Task: estimate the r2SCAN result for Ag1 Ba6 Pt1 [Amm2].
Answer: lowest optical phonon at the zone centre (negative if imaginary) -27.31 cm⁻¹